Calculated properties

Within r2SCAN ΔSCF on r2SCAN+rVV10 geometries, a C atom (in C9H24HfN3; bonded to 3 H and N; C-N 1.46 Å; one of 2 alike) of the adsorbed product of the step O-H* + Hf(NEtMe)4 → O-Hf(NEtMe)3* + HNEtMe on hydroxylated cubic bixbyite In2O3(111) (3.4 bridging OH/nm²) (surface coverage 0.56 nm⁻²) (remark: its lab check passed, but had no case like this; the product may have lower forms) is found to have a core-level C 1s binding energy (from the vacuum level of the adsorbate-free surface, calibrated to one measured line) of 289.75 eV.
Within r2SCAN-D4//ωB97X-D3(BJ), the gas-phase dissociation POCl → PO + Cl (remark: not checked against measurements) is found to have a bond dissociation energy at 0 K of 3.84 eV.
A C atom (in C5H13OSi; bonded to 3 H and Si; one of 2 alike) of the adsorbed product of the step O-SiMe2(NMe2)* + iPrOH → O-SiMe2(OiPr)* + HNMe2 (earlier: SiMe2(NMe2)2 binds at O-H and loses NMe2 as HNMe2) on (101) face of alpha-cristobalite SiO2 carrying 4.9 hydroxyls per square nanometre as single silanols (surface coverage 0.61 nm⁻²) was studied in r2SCAN+rVV10 (remark: the product may have lower forms), where its bond length C-H equals 1.09 Å, its bond length C-Si equals 1.85 Å and its height above the adsorbate-free surface's top heavy atom equals 2.4 Å.
Within rev-vdW-DF2, the bond-breaking step HCOOH* → CHOH* + O* on fluorine-precovered molybdenum (110), 10.7 F nm⁻² (surface cell area 1.12 nm²) (remark: not checked against measurements; the layer rearranges into a higher form than its reference, and a lower one may exist; the layer has a lower arrangement that the search missed) is found to have a reaction energy (each species adsorbed separately) of -1.08 eV.
Within rev-vdW-DF2, SiClOH* on Si-terminated Mo3Si(110) (remark: this method missed its lab check) is found to have a formation energy (against H2O(g), SiH4(g), HCl(g) and H2(g)) of -2.51 eV.
Within r²SCAN, a substitutional Co atom in diamond cubic silicon (q = +1) is found to have a displacement of Co from the lattice site of 0.00 Å.
Within r²SCAN, an O atom (bonded to 3 Ga; 3.18 Å from the defect) at interstitial H (charge +1; as a hydroxyl; nearest metals Ga at 2.4 Å, Ga at 2.6 Å, Ga at 2.6 Å, Ga at 3.1 Å and Ga at 3.4 Å) in Ga2O3 in the amorphous state (remark: such values missed their lab check; a learned potential made the glass; includes a lasting rearrangement of the glass) is found to have a quadrupole coupling C_Q of ¹⁷O of 5.18 MHz and a field-gradient asymmetry η of 0.45.
the reaction CH* → C* + H* on Mo/N-terminated β-Mo2N(001) was studied in rev-vdW-DF2 (remark: this method missed its lab check), where its activation barrier from the adsorbed reactant equals 0.51 eV.
An O atom (bonded to 2 In and 1 Ga at 1.87 to 2.36 Å) in a-InGaZnO (In:Ga:Zn = 3:1:2) (undefected host, quenched structure no. 3) was studied in LAK on r2SCAN geometries (remark: such values missed their lab check; a learned potential made the glass; the sign means little, as η is near 1), where its quadrupole coupling C_Q of ¹⁷O equals 1.78 MHz.
one H substituting for O in amorphous In-Ga-Zn oxide (In:Ga:Zn = 5:1:6) was studied in HSE06 (relaxed in HSE06) (remark: a learned potential made the glass; not checked against measurements), where its standard deviation over sites of the reaction energy per H of filling the vacancy from H2 gas (charge 0 when empty and +1 when filled, Fermi level at the conduction band minimum) equals 0.33 eV and its standard deviation over sites of the reaction energy per H of filling the vacancy from H2 gas (charge +2 when empty and +1 when filled, Fermi level at the conduction band minimum) equals 0.47 eV.
Within BEEF-vdW on rescaled rev-vdW-DF2 geometries, Ru in place of one Rh atom 3.7 Å below the Rh(100) surface (remark: the same calculation in rev-vdW-DF2 missed its lab check on pure metals) is found to have a substitution energy (Ru taken from solid Ru, Rh returned to solid Rh) of 0.07 eV.
Within B2GP-PLYP-D3(BJ)//ωB97X-D3(BJ), gaseous SiClBr2I (name: dibromochloroiodosilane) (remark: not checked against measurements) is found to have a vertical electron affinity of 0.14 eV, an adiabatic electron affinity of 1.34 eV and an anion vertical detachment energy of 2.73 eV.
Substitutional Sb on the Zn site in B4 zinc oxide (q = +1) was studied in r²SCAN, where its Bader charge of O (one atom 2.0 Å from the defect's centre) equals -1.28 e, its Bader charge of O (mean over 3 atoms 2.1 Å from the defect's centre) equals -1.27 e, its Bader charge of Zn (mean over 2 atoms 3.1 Å from the defect's centre) equals 1.26 e, its Bader charge of Zn (mean over 2 atoms 3.2 Å from the defect's centre) equals 1.27 e, its Bader charge of O (one atom 3.3 Å from the defect's centre) equals -1.28 e and its Bader charge of Zn (mean over 5 atoms 3.4 Å from the defect's centre) equals 1.27 e.
an interstitial H atom close to the interface between SiO2 and Si(001) (model no. 2) (0.1 Å into the Si from interface 2, bonded to 2 Si at charge +1, bonded to 1 Si at charge -1, Fermi level at the VBM of Si, against H2 molecules) was studied in HISS (remark: one site in one model; not checked against measurements), where its formation energy (charge 0) equals 0.86 eV and its formation energy (charge -1) equals 2.39 eV.
The etch reaction ZrF4(s) + 3 Hacac(g) → ZrF(acac)3(g) + 3 HF(g) of ZrF4 in its bulk form in C2/c was studied in r2SCAN+rVV10, where its overall reaction energy per atom removed equals 2.39 eV.
an isolated system of one neutral cesium atom and one neutral hafnium atom (Φ = V/V_C, with V_C the bare-nucleus Coulomb repulsion, lowest electronic state found) was studied in scalar-relativistic r2SCAN (remark: not checked against measurements; lacks spin-orbit coupling, which matters here), where its screening function (2 Å apart) equals 0.000239, its screening function (2.2 Å apart) equals 0.000116, its screening function (2.4 Å apart) equals 4.83e-05, its screening function (2.6 Å apart) equals 1.03e-05, its screening function (2.8 Å apart) equals -1.22e-05 and its screening function (3 Å apart) equals -2.56e-05.
Within ωB97X-D3(BJ), gaseous Ir(CH2CHCHCH2)Cp is found to have a dipole moment of 1.31 D.
The reaction O-[C8H11O2Si]* + Hf(NMe2)4 → O-Hf(NMe2)3* + [C8H11O2Si]NMe2* (Hf(NMe2)4 = tetrakis(dimethylamido)hafnium) at a full inhibitor layer of trimethoxy(phenyl)silane (bound by SiPh(OMe)3 + H* → SiC8H11O2* + CH4O; 2.5 per nm²) on amorphous HfO2 with 6.7 OH per nm² (1.19 nm² cell, gas at 10 Pa) was studied in transition-state theory on ωB97M-V//r2SCAN+rVV10 (remark: not checked against measurements; from a constrained structure, not a true saddle; one patch of a glass that a learned potential made; the final products' energy is unknown; with estimated vibrations), where its log10 of the net rate per site in s⁻¹, ignoring competing reactions (150 °C) equals -46.7, its log10 of the net rate per site in s⁻¹, ignoring competing reactions (250 °C) equals -39.2 and its log10 of the net rate per site in s⁻¹, ignoring competing reactions (350 °C) equals -34.2.
Within RPBE//rev-vdW-DF2, NH2 on Ru(0001) in the presence of preadsorbed Cp (1.9 × 10¹⁴ cm⁻²) (surface cell area 1.59 nm²) (remark: the same calculation in rev-vdW-DF2 missed its lab check on clean surfaces) is found to have a formation energy (against NH3(g) and H2(g)) of 0.03 eV.
The initial uptake of dicarbonyl(cyclopentadienyl)(ethyl)ruthenium after the inhibitor acetic acid (100 Pa; a full layer wherever it stays) on bare Ru(0001) versus methylated amorphous SiO2 (a model of SiOCH), with 2.8 Si-CH3 and 1.4 OH per nm² (precursor at 10 Pa) was studied in transition-state theory on optB88-vdW//r2SCAN+rVV10 (no better than guessing on published processes) (remark: r2SCAN+rVV10 missed its lab check on sticking probabilities; first steps on ideal surfaces, not a film's selectivity; one patch of a glass that a learned potential made; the slab may have a lower form; this approach missed its lab check on selectivity; uptake on Ru(0001) is rough), where its log10 of the uptake rate on Ru(0001) over that on SiOCH (150 °C) equals -14.9, its log10 of the uptake rate on Ru(0001) over that on SiOCH (250 °C) equals -13.3 and its log10 of the uptake rate on Ru(0001) over that on SiOCH (350 °C) equals -12.2.
the gas-phase reaction W(C6H6)2 → W(C6H6) + C6H6 was studied in optB88-vdW//PBE0-D3(BJ) (remark: not checked against measurements; a ground state's spin is unsure), where its reaction enthalpy at 298 K equals 378.8 kJ/mol.
the gas-phase dissociation SiPhCl3 → SiCl3 + Ph was studied in ωB97M-V//ωB97X-D3(BJ) (remark: not checked against measurements), where its bond dissociation energy at 0 K equals 4.45 eV.
Within r2SCAN+rVV10, B3-type GaN:Ti with cation-site occupancies of 12.5% Ti and 4.17% compensating vacancies (zero stress, one Ga40Ti6N48 special quasirandom structure (SQS)) (remark: not checked against measurements) is found to have a lattice constant a of 4.504 Å.
Within transition-state theory on RPBE//r2SCAN+rVV10, the etch step HF(g) → F (on 1 Ti) + H (on 1 O) (HF splitting its H-F bond, starting over Ti and O) on fluorinated anatase TiO2(001), with 4.7 terminal F per nm² (1.28 nm² cell) (remark: not checked against measurements) is found to have a log10 of the rate of crossing the barrier in s⁻¹ (from the gas at 1 Torr, per free site, 250 °C) of -0.4 and a log10 of the rate of crossing the barrier in s⁻¹ (from the gas at 1 Torr, per free site, 600 °C) of 1.0.
the aqueous conversion of [VO2(C6H5O2)(OH)]⁻ (tetrahedral, singlet, ligand bound by 1 phenolic O, protonated at phenolic O) to [VO(C6H4O2)(OH)2(H2O)]⁻ (octahedral, singlet, ligand bound by 2 phenolic O) (balanced by liquid water; ligand, in any protonation state: catecholate) was studied in LC-ωPBE-D3(BJ)/SMD//B3LYP-D4 with no outer waters (remark: not checked against measurements), where its standard Gibbs energy change at 25 °C equals 27.5 kJ/mol.
SF6 on W(110) bearing a (2×1) half layer of O at threefold sites (intact molecule, surface coverage 0.88 nm^-2) was studied in r2SCAN+rVV10 (remark: at best metastable, as a reacted form is lower in r2SCAN+rVV10), where its shortest nonbonded distance from adsorbate F to surface W equals 3.29 Å and its largest change in S-F bond length on adsorption equals 0.010 Å.
Within r2SCAN-D4//ωB97X-D3(BJ), the gas-phase electron-impact dissociative ionization C2H5I + e⁻ → CH2ICH2⁺ (rearranged) + H + 2e⁻ (parent molecule: iodoethane) is found to have a thermochemical threshold energy at 0 K of 11.32 eV.
Within HSE, an O vacancy in amorphous InGaZnO4 (mean over 5 sites with 2 In + 1 Ga + 1 Zn around the O site) (remark: a learned potential made the glass; not checked against measurements; the RPA puts such levels lower in energy; some of its traps are shallow in r2SCAN, and may ionise in a larger cell) is found to have a transition level below conduction band (+2/0) of -0.04 eV, a transition level below conduction band (+2/0, after any downhill hop at each charge) of -0.25 eV and a transition level below conduction band (+2/0, with both charges kept at one site) of 0.20 eV.
Within optB88-vdW//r2SCAN+rVV10, the reaction O-H* + Zr(NMe2)4 → O-Zr(NMe2)3* + HNMe2 (Zr(NMe2)4 = tetrakis(dimethylamido)zirconium) at a full inhibitor layer of acetic acid (bound by AcOH + OH* → C2H3O2* + H2O; 4.5 per nm²), less one molecule per cell, on monoclinic ZrO2(-111), hydroxylated (4.5 bridging OH per nm²) (1.33 nm² supercell) (remark: not checked against measurements; an unconfirmed saddle) is found to have a transition-state energy (relative to the separated reactants) of -1.25 eV, an activation barrier (from the adsorbed state) of 0.04 eV and a shift of the transition-state energy by the inhibitor (inhibited less uninhibited surface, each at its best site) of 1.09 eV.
Within PBE0-D3(BJ), the gas-phase reaction ZnMe2 + HF → ZnMeF + CH4 (remark: not checked against measurements; the barrier from the reactants' complex may be much higher) is found to have an activation enthalpy at 298 K (one step, from separated reactants) of 28.8 kJ/mol and an activation entropy at 298 K and 1 bar (one step, from separated reactants) of -121 J/(mol K).
Substitutional Pt on the Ga site in wurtzite gallium nitride in P63mc (neutral defect with 3 unpaired electrons) was studied in r²SCAN, where its displacement of Pt from the lattice site equals 0.02 Å.
An O atom (bonded to 3 Ga at 1.85 to 1.94 Å) in amorphous In-Ga oxide (In:Ga = 1:5) (defect-free, quenched sample 1) was studied in r2SCAN with semicore states (remark: such values missed their lab check; a learned potential made the glass), where its quadrupole coupling C_Q of ¹⁷O equals 4.70 MHz.